DFT results

Within WC, the (100) surface plane of Nb6NiCu (I4/mmm) (6.9 Å thick layer) is found to have a density of states within about 0.2 eV of the Fermi level of 1.209 states/eV per atom. A (11-20) film of In2CoNiSb2 (about 9 Å thick ({110} on the underlying cubic axes), with Cu for the outermost Co) was studied in HSE, where its density of states within about 0.2 eV of the Fermi level equals 0.267 states/eV per atom. The (100) surface plane of CoNiGe (Pmc21) (9.4 Å thick layer) was studied in DFT-LDA, where its density of states within about 0.2 eV of the Fermi level equals 1.042 states/eV per atom, its spin polarisation near the Fermi level equals -33.47 % and its largest spin moment on one atom equals 1.191 μB. Within BEEF-vdW, the (010) surface plane of La2PtSn2 (C2/m) (4.6 Å thick layer) is found to have a density of states within about 0.2 eV of the Fermi level of 0.785 states/eV per atom.